Calculated properties

tetragonal CdMgS2 [I-42d, #122] | DFT (PBEsol) | electron effective mass 0.21 electron masses
trigonal Ta2WS2Se4 [P3m1, #156] | TPSS (remark: doubtful: it includes the strain energy of another functional's geometry) | formation energy -0.76 eV per atom
tetragonal cerium oxytelluride [I4/mmm, #139] | PBEsol+U | largest spin moment on one atom 0.907 μB
tetragonal VMo5Sn2 [P-4m2, #115] | r2SCAN+rVV10 (remark: doubtful: it includes the strain energy of another functional's geometry) | formation energy -0.03 eV per atom
rhombohedral Y3O2 [R-3m, #166], on the lattice of Y3N2 | MACE-MPA-0 (machine-learned potential) | shear modulus (Hill average) 43.74 GPa | Young's modulus (Hill average) 106.0 GPa | elastic constant C11 137.5 GPa | elastic constant C12 46.02 GPa | elastic constant C13 27.75 GPa | elastic constant C33 90.87 GPa
Pb2H4O2SSe [Pc] | DSH | calculated smallest direct gap 2.632 eV
orthorhombic Ta2PtSi2 [Immm, #71] | PET-OMat-S (machine-learned potential) | formation energy -0.59 eV per atom
cubic Ti3GeO [Pm-3m, #221] | r2SCAN+rVV10 | volume 13.6 Å³ per atom
Ba2ScBiNb2O9 [Cmmm] | DFT (PBEsol) | volume 13.6 Å³ per atom
HfMoFe [Imma] | PBEsol+DMFT | largest lasting moment of a d shell in the paramagnet 0.402 μB | largest instantaneous moment of a d shell 1.857 μB | mass enhancement of the quasiparticles 1.351
trigonal SnTiPtSe6 [P-31c, #163] | rSCAN (remark: doubtful: it includes the strain energy of another functional's geometry) | energy relative to the P312 order -1.895 meV/atom
rhombohedral CdPbO3 [R-3, #148], on the lattice of CdSnO3 | B1WC | calculated smallest direct gap 1.357 eV
Ni2AgSn [Ama2], at 4 GPa | r2SCAN meta-GGA | calculated band gap 0.00 eV
tetragonal Cs2SrF4 [I4/mmm, #139] | vdW-DF | volume 25.3 Å³ per atom
tetragonal BaGe2As2 [P4_2mc, #105] | HSE06 hybrid DFT | calculated band gap 0.74 eV
ThSnTe3 [P21/m] | DFT (PBEsol) | bulk modulus 39 GPa